r²SCAN run on Pb3SnSSe3 (Pmm2), substitutional chlorine impurity at the selenium site (site 2 of 3), site fraction 1/12 finished: avg. dopant–NN distance (6 neighbors) = 3.163 Å